Computed values

Li1 S2 Yb1 in No. 166, tellurium at the sulfur position (Te_S), 1 out of 14; r2SCAN meta-GGA; lattice parameter along the a axis: 3.892 angstrom; lattice constant c: 18.51 angstrom; average distance from the impurity site to the 6 nearest atoms: 2.961 angstrom; volumetric strain based on volume per atom: 3.015 %
Al3 Cu2 Ni1 Zr3 in No. 157, silver at the copper position (Ag_Cu), 1 out of 6; r2SCAN meta-GGA; lattice parameter along the a axis: 6.554 angstrom; lattice constant c: 3.995 angstrom; average distance from the impurity site to the 9 nearest atoms: 2.782 angstrom; volumetric strain based on volume per atom: 1.542 %
Ba1 Se3 Y2 in No. 12; r2SCAN meta-GGA; lattice parameter along the a axis: 7.294 angstrom; unit-cell parameter b: 4.201 angstrom; lattice constant c: 10.66 angstrom; mass per unit volume: 5.615 g/cc; average distance from each atom to its closest neighbor: 2.960 angstrom; average distance from Se to its 6 nearest neighbors: 3.015 angstrom
Sn3 Sr1 Ti1 in No. 194, vanadium at the titanium position, 1 out of 6; r2SCAN meta-GGA; lattice parameter along the a axis: 6.941 angstrom; lattice constant c: 6.293 angstrom; average distance from the impurity site to the 8 nearest atoms: 2.834 angstrom; volumetric strain based on volume per atom: -0.952 %
Nb1 S1 Se3 W1 in No. 31, tellurium at the sulfur position (Te_S), 1 out of 4; r2SCAN+D3(BJ); lattice parameter along the a axis: 3.372 angstrom; unit-cell parameter b: 5.840 angstrom; lattice constant c: 12.92 angstrom; average distance from the impurity site to the 3 nearest atoms: 2.748 angstrom; volumetric strain based on volume per atom: 2.601 %
Zr2Pd9Cu in P4/mmm, Y substituting for Zr, 1 in 4; r2SCAN meta-GGA; lattice parameter along the a axis: 3.991 angstrom; lattice constant c: 11.77 angstrom; average distance from the impurity site to the 12 nearest atoms: 2.856 angstrom; volumetric strain based on volume per atom: 1.137 %
Mo1 Nb1 S1 Se3 in No. 25; r2SCAN+D3(BJ); lattice parameter along the a axis: 3.358 angstrom; unit-cell parameter b: 12.68 angstrom; lattice constant c: 5.807 angstrom
Ca2 Cu3 Ga4 Zn1 in No. 115; r2SCAN meta-GGA; lattice parameter along the a axis: 4.170 angstrom; lattice constant c: 10.19 angstrom
ordered Hf0.25Ti0.75Si in No. 26; r2SCAN meta-GGA; lattice parameter along the a axis: 7.326 angstrom; unit-cell parameter b: 5.061 angstrom; lattice constant c: 6.623 angstrom
Al3 La2 Pt1 in No. 166; r2SCAN meta-GGA; lattice parameter along the a axis: 5.673 angstrom; lattice constant c: 13.66 angstrom
TaNbP2 in Pc; r2SCAN meta-GGA; lattice parameter along the a axis: 4.712 angstrom; unit-cell parameter b: 4.712 angstrom; lattice constant c: 6.173 angstrom; mass per unit volume: 8.802 g/cc; average distance from each atom to its closest neighbor: 2.530 angstrom; lattice parameter β (conventional cell): 112.4 deg
Ca2 In3 in No. 43, lead at the indium position (Pb_In) (site 1 of 2), 1 out of 18; r2SCAN meta-GGA; lattice parameter along the a axis: 10.98 angstrom; unit-cell parameter b: 16.09 angstrom; lattice constant c: 6.425 angstrom; average distance from the impurity site to the 10 nearest atoms: 3.348 angstrom; volumetric strain based on volume per atom: 0.236 %
C1 Cr1 Ga1 Ta1 in No. 164, selenium at the carbon position (Se_C) (next to 6 Cr), 1 out of 8; r2SCAN meta-GGA; lattice parameter along the a axis: 3.074 angstrom; lattice constant c: 12.85 angstrom; average distance from the impurity site to the 6 nearest atoms: 2.311 angstrom; volumetric strain based on volume per atom: 4.224 %
P1 Rb1 Zn1 in No. 187, tellurium at the phosphorus position (Te_P), 1 out of 12; r2SCAN meta-GGA; lattice parameter along the a axis: 4.114 angstrom; lattice constant c: 5.500 angstrom; average distance from the impurity site to the 3 nearest atoms: 2.700 angstrom; volumetric strain based on volume per atom: 2.903 %
Mo1 Nb6 Ru1 in No. 139, iridium at the ruthenium position (Ir_Ru), 1 out of 4; r2SCAN meta-GGA; lattice parameter along the a axis: 4.569 angstrom; lattice constant c: 13.10 angstrom; average distance from the impurity site to the 8 nearest atoms: 2.795 angstrom; volumetric strain based on volume per atom: 0.117 %
ordered Ge1.5Si2.5C3 in No. 1, sulfur at the carbon position (S_C) (site 6 of 6), 1 out of 12; r2SCAN meta-GGA; lattice parameter along the a axis: 3.231 angstrom; unit-cell parameter b: 5.698 angstrom; lattice constant c: 10.27 angstrom; average distance from the impurity site to the 4 nearest atoms: 2.321 angstrom; volumetric strain based on volume per atom: 4.357 %